Simulation summary

Task: estimate the r2SCAN result for silicon-site gallium in β-Si3N4 (1/12 substitution).
Answer: lattice constant a 7.659 Å, lattice constant c 2.923 Å, mean distance from the doped site to its 4 nearest neighbours 1.873 Å and change in volume per atom 2.341 %